Relaxed structures from a DFT study of W at the coincidence interface of Ir(111) with bcc Ta(110)

They can include metastable forms and reference structures, such as a clean host or a free molecule. Learned potentials proposed many of the starting structures, and made any amorphous part.

A slab (Ir71Ta40W), relaxed in r2SCAN with the first 22 atoms held:
112
Lattice="-4.078 7.0634 0 -6.7967 -7.0634 0 0 0 33.3" pbc="T T F"
Ta -5.884 -4.932 13.444
Ta -3.513 -3.5 13.44
Ta -6.576 -2.019 13.402
Ta -9.434 -0.747 13.437
Ta -3.997 -0.747 13.437
Ta -7.019 0.836 13.43
Ta -1.581 0.836 13.43
Ta -4.524 2.131 13.444
Ta -2.153 3.563 13.44
Ta -5.216 5.044 13.402
Ir -7.077 -4.745 15.714
Ir -8.327 -2.372 15.716
Ir -5.56 -2.445 15.664
Ir -2.89 -2.372 15.716
Ir -2.92 2.25 15.705
Ir -8.357 2.25 15.705
Ir -5.717 2.318 15.714
Ir -4.201 4.618 15.664
Ir -7.022 -0.145 15.756
Ir -1.585 -0.145 15.756
Ir -9.772 0.006 15.806
Ir -4.335 0.006 15.806
Ta -7.439 -4.192 6.503
Ta -4.983 -2.78 6.501
Ta -7.978 -1.367 6.505
Ta -2.541 -1.367 6.505
Ta -5.534 0.045 6.504
Ta -0.096 0.045 6.504
Ta -8.524 1.455 6.509
Ta -3.087 1.455 6.51
Ta -6.079 2.871 6.504
Ta -3.623 4.283 6.501
Ta -3.495 -3.488 8.744
Ta -2.135 3.576 8.745
Ta -5.938 -4.899 8.755
Ta -6.485 -2.076 8.752
Ta -9.477 -0.66 8.752
Ta -4.039 -0.66 8.752
Ta -7.023 0.751 8.756
Ta -1.585 0.751 8.755
Ta -4.579 2.165 8.755
Ta -5.127 4.987 8.752
Ta -7.416 -4.2 11.082
Ta -5.003 -2.777 11.066
Ta -7.987 -1.364 11.078
Ta -2.549 -1.364 11.08
Ta -5.526 0.04 11.103
Ta -0.089 0.041 11.102
Ta -8.524 1.462 11.087
Ta -3.086 1.462 11.087
Ta -6.057 2.863 11.082
Ta -3.644 4.287 11.066
Ir -5.674 -5.524 18.012
Ir -6.999 -3.191 17.965
Ir -4.269 -3.22 17.992
Ir -5.65 -0.863 17.996
Ir -8.398 -0.825 18.007
Ir -2.958 -0.825 18.012
Ir -7.019 1.49 17.996
Ir -4.316 1.542 18.009
Ir -1.583 1.49 17.992
Ir -2.908 3.845 17.993
Ir -5.64 3.872 17.963
Ir -4.286 6.203 17.992
Ir -7.017 -6.34 20.209
Ir -8.366 -3.981 20.206
Ir -5.651 -3.972 20.206
Ir -9.732 -1.637 20.209
Ir -7.005 -1.624 20.192
Ir -4.295 -1.638 20.214
Ir -1.586 -1.622 20.193
Ir -8.378 0.726 20.209
Ir -5.655 0.726 20.21
Ir -2.941 0.716 20.194
Ir -6.998 3.083 20.205
Ir -4.287 3.094 20.205
Ir -7.013 -4.767 22.43
Ir -8.382 -2.418 22.44
Ir -5.653 -2.415 22.436
Ir -2.929 -2.408 22.441
Ir -9.73 -0.058 22.436
Ir -7.01 -0.056 22.441
Ir -4.289 -0.06 22.441
Ir -1.573 -0.056 22.443
Ir -8.367 2.298 22.438
Ir -5.649 2.299 22.424
Ir -2.931 2.307 22.434
Ir -4.279 4.643 22.436
Ir -5.656 -5.553 24.639
Ir -7.032 -3.193 24.637
Ir -4.288 -3.192 24.636
Ir -8.379 -0.862 24.643
Ir -5.664 -0.865 24.641
Ir -2.928 -0.838 24.65
Ir -6.988 1.536 24.635
Ir -4.277 1.531 24.639
Ir -1.594 1.552 24.636
Ir -5.623 3.866 24.635
Ir -4.272 6.18 24.64
W -2.932 3.868 24.715
Ir -7.007 -6.332 26.792
Ir -8.387 -3.973 26.832
Ir -5.64 -3.99 26.801
Ir -9.73 -1.645 26.832
Ir -7.014 -1.629 26.823
Ir -4.294 -1.623 26.8
Ir -1.565 -1.623 26.819
Ir -8.362 0.748 26.795
Ir -5.663 0.717 26.795
Ir -2.924 0.729 26.817
Ir -7.019 3.082 26.804
Ir -4.274 3.092 26.832

A slab (Ir72Ta40W), relaxed in r2SCAN with the first 22 atoms held:
113
Lattice="-4.078 7.0634 0 -6.7967 -7.0634 0 0 0 33.3" pbc="T T F"
Ta -5.884 -4.932 13.444
Ta -3.513 -3.5 13.44
Ta -6.576 -2.019 13.402
Ta -9.434 -0.747 13.437
Ta -3.997 -0.747 13.437
Ta -7.019 0.836 13.43
Ta -1.581 0.836 13.43
Ta -4.524 2.131 13.444
Ta -2.153 3.563 13.44
Ta -5.216 5.044 13.402
Ir -7.077 -4.745 15.714
Ir -8.327 -2.372 15.716
Ir -5.56 -2.445 15.664
Ir -2.89 -2.372 15.716
Ir -2.92 2.25 15.705
Ir -8.357 2.25 15.705
Ir -5.717 2.318 15.714
Ir -4.201 4.618 15.664
Ir -7.022 -0.145 15.756
Ir -1.585 -0.145 15.756
Ir -9.772 0.006 15.806
Ir -4.335 0.006 15.806
W -5.932 -4.903 4.823
Ta -5.012 -2.807 6.389
Ta -2.542 -1.366 6.443
Ta -0.068 0.075 6.39
Ta -7.978 -1.366 6.462
Ta -5.539 0.084 6.459
Ta -3.127 1.38 6.473
Ta -6.033 2.949 6.465
Ta -3.616 4.248 6.46
Ta -7.543 -4.168 6.574
Ta -8.413 1.432 6.584
Ta -3.486 -3.472 8.731
Ta -6.481 -2.075 8.745
Ta -9.483 -0.66 8.744
Ta -4.046 -0.669 8.719
Ta -1.594 0.738 8.742
Ta -4.578 2.165 8.746
Ta -5.119 4.997 8.719
Ta -6.992 0.74 8.809
Ta -2.167 3.588 8.797
Ta -5.938 -4.897 8.855
Ta -7.424 -4.198 11.098
Ta -5.002 -2.781 11.062
Ta -7.989 -1.364 11.078
Ta -2.548 -1.364 11.058
Ta -5.512 0.034 11.105
Ta -0.089 0.049 11.098
Ta -8.516 1.464 11.104
Ta -3.085 1.474 11.084
Ta -6.057 2.853 11.08
Ta -3.661 4.298 11.069
Ir -5.675 -5.524 18.011
Ir -7 -3.191 17.966
Ir -4.268 -3.219 17.992
Ir -5.647 -0.862 17.995
Ir -8.398 -0.828 18.01
Ir -2.96 -0.828 18.01
Ir -7.021 1.487 17.995
Ir -4.316 1.539 18.011
Ir -1.583 1.488 17.994
Ir -2.91 3.844 17.99
Ir -5.64 3.873 17.967
Ir -4.287 6.201 17.995
Ir -7.017 -6.34 20.204
Ir -8.362 -3.983 20.203
Ir -5.649 -3.973 20.206
Ir -9.732 -1.637 20.206
Ir -7.015 -1.63 20.208
Ir -4.295 -1.637 20.206
Ir -1.578 -1.631 20.208
Ir -8.379 0.728 20.206
Ir -5.657 0.723 20.205
Ir -2.942 0.728 20.206
Ir -7.002 3.08 20.204
Ir -4.29 3.091 20.206
Ir -7.013 -4.767 22.427
Ir -8.371 -2.414 22.435
Ir -5.651 -2.415 22.432
Ir -2.933 -2.414 22.435
Ir -9.729 -0.059 22.431
Ir -7.011 -0.058 22.432
Ir -4.292 -0.059 22.431
Ir -1.573 -0.058 22.432
Ir -8.369 2.295 22.431
Ir -5.653 2.297 22.426
Ir -2.931 2.295 22.431
Ir -4.291 4.649 22.432
Ir -5.652 -5.552 24.639
Ir -7.01 -3.199 24.64
Ir -4.291 -3.199 24.642
Ir -8.372 -0.844 24.64
Ir -5.652 -0.844 24.641
Ir -2.934 -0.844 24.64
Ir -7.011 1.51 24.638
Ir -4.292 1.511 24.639
Ir -1.573 1.51 24.638
Ir -5.651 3.865 24.64
Ir -2.932 3.865 24.642
Ir -4.292 6.219 24.641
Ir -7.012 -6.334 26.81
Ir -8.372 -3.983 26.811
Ir -5.653 -3.982 26.811
Ir -9.732 -1.626 26.811
Ir -7.013 -1.628 26.811
Ir -4.295 -1.626 26.811
Ir -1.576 -1.628 26.811
Ir -8.369 0.726 26.81
Ir -5.653 0.729 26.81
Ir -2.932 0.726 26.81
Ir -7.012 3.08 26.811
Ir -4.294 3.081 26.811
